{"compound": "strontium scandate (SrSc2O4)", "space_group": "Cmcm", "method": "r²SCAN", "cell volume per atom [Å3/atom]": 12.6}